{"compound": "Pb2SiC", "space_group": "P-6m2", "method": "rev-vdW-DF2", "density of states within about 0.2 eV of the Fermi level [states/eV per atom]": 0.692}
{"compound": "PbHgO2", "space_group": "Pmma", "method": "PBE+D3", "density of states within about 0.2 eV of the Fermi level [states/eV per atom]": 0.228}
{"compound": "CoPt2RuSi4", "space_group": "Pm", "system": "at 6 GPa", "method": "DFT-PBEsol", "density of states within about 0.2 eV of the Fermi level [states/eV per atom]": 0.305, "largest spin moment on one atom [μB]": 0.000}
{"compound": "TiWCN", "space_group": "P3m1", "system": "-3% uniaxial strain along [0001], other dimensions held", "method": "DFT-PBEsol", "density of states within about 0.2 eV of the Fermi level [states/eV per atom]": 0.520, "mean Fermi velocity [10⁵ m/s]": 2.456, "largest spin moment on one atom [μB]": 0.001, "energy relative to the unstrained cell [meV/atom]": 23.55, "uniaxial stress, positive in tension [GPa]": -25.95}
{"compound": "ZrVSiGe", "space_group": "Pmm2", "system": "at 5 GPa", "method": "DFT-PBEsol", "density of states within about 0.2 eV of the Fermi level [states/eV per atom]": 0.534}
{"compound": "CoCuAl2", "space_group": "P4/mmm", "system": "at 2 GPa", "method": "WC", "density of states within about 0.2 eV of the Fermi level [states/eV per atom]": 0.404, "mean Fermi velocity [10⁵ m/s]": 5.447, "spin polarisation near the Fermi level [%]": 0.80, "largest spin moment on one atom [μB]": 0.452}
{"compound": "MoReS4", "system": "nanosheet", "method": "optB88-vdW", "density of states within about 0.2 eV of the Fermi level [states/eV per atom]": 0.557}
{"compound": "rutile molybdenum(IV) oxide", "method": "DFT-PBEsol", "density of states within about 0.2 eV of the Fermi level [states/eV per atom]": 0.534, "spin polarisation near the Fermi level [%]": 31.57, "largest spin moment on one atom [μB]": 1.655}
{"compound": "LiC", "space_group": "P-6m2", "method": "WC", "density of states within about 0.2 eV of the Fermi level [states/eV per atom]": 0.333}
{"compound": "Au5Sb", "space_group": "R32", "system": "-1.6% biaxial strain in the (0001) plane", "method": "WC", "density of states within about 0.2 eV of the Fermi level [states/eV per atom]": 0.360}
{"compound": "TaNb4N5", "space_group": "C2/m", "system": "at 10 GPa", "method": "DFT-PBEsol", "density of states within about 0.2 eV of the Fermi level [states/eV per atom]": 0.396}
{"compound": "NbW2C2N", "space_group": "P3m1", "system": "+2% biaxial strain in the (0001) plane", "method": "WC", "density of states within about 0.2 eV of the Fermi level [states/eV per atom]": 0.237}
{"compound": "antiperovskite CdCNi3", "space_group": "Pm-3m", "method": "DFT (LDA)", "density of states within about 0.2 eV of the Fermi level [states/eV per atom]": 0.803}
{"compound": "Ba2SnPbO6", "space_group": "P4/mmm", "method": "DFT-PBE", "remark": "doubtful", "density of states within about 0.2 eV of the Fermi level [states/eV per atom]": 0.075}
{"compound": "GeSb2Se2Te2", "space_group": "R-3m", "system": "at 2 GPa", "method": "DFT-PBEsol", "density of states within about 0.2 eV of the Fermi level [states/eV per atom]": 0.444}
{"compound": "ZrAl", "space_group": "P4/mmm", "method": "DFT-r2SCAN", "density of states within about 0.2 eV of the Fermi level [states/eV per atom]": 0.675, "mean Fermi velocity [10⁵ m/s]": 5.290}